r²SCAN on PBEsol geometries run on amorphous Mo80P20, melt-quenched (remark: a learned potential made the glass) finished: approximate fractional Mo character of the projected DOS at ε_F = 98 %, approximate fractional P character of the projected DOS at ε_F = 2 %
DFT (r2SCAN) run on a Si dangling bond (backed by two Si and one O) with added Cl near the interface of Al2O3 on Si(001), 0.6 Å into the Si from interface 2, the lower (001) face of Si against Al2O3 (remark: one site in one model; the site was built around H, so may be tight; a lower structure may be missing; not checked against measurements) finished: dissociation energy for release of a free Cl atom, defect charge q = 0 in both initial and final states = 4.25 eV, binding energy E_b with respect to a free Cl atom (E_F at the Si VBM, E_b > 0 if bound) = 4.25 eV, E_bind (isolated Cl atom reference, E_F = E_V + E_g/2 of Si, > 0 if bound) = 4.15 eV, energy required to remove Cl as a free atom with E_F at the bottom of the Si conduction band = 3.77 eV
ωB97M-V run on gas-phase reaction Zr(nPr)4 → ZrH(nPr)3 + propene (remark: not checked against measurements; the saddle lies below the separated products) finished: single-step barrier height in enthalpy at 298 K = 87.2 kJ/mol, ΔG‡ (298 K, 1 bar), one step = 99 kJ/mol, ΔG‡ (500 K, 1 bar), one step = 103 kJ/mol, ΔG‡ (700 K, 1 bar), one step = 107 kJ/mol, Δ‡S (one step, 298 K, 1 bar) = -39 J/(mol K)
LAK on r²SCAN geometries run on a-In–Ga–Zn–O with cation ratio In:Ga:Zn = 4:1:1, In atom (bonded to 6 O at 2.08 to 2.41 Å), defect-free quenched configuration #3 (remark: such values missed their lab check, which had only other elements; a learned potential made the glass) finished: ¹¹⁵In quadrupole coupling C_Q (eQV_zz/h) = -127 MHz